[DFT-PBEsol] Pd5Ni3 (P4/mmm, no. 123), substitutional Ag on the Ni site (Ag_Ni) (site 1 of 2), with 8.33% silver: near-Fermi-level density of states (DOS, window half-width ≈ 0.4 eV) = 1.448 states/eV per atom, spin polarisation near the Fermi level = -48.53 %, total spin moment per cell = 14.09 Bohr magnetons, highest spin moment of any atom = 0.862 Bohr magnetons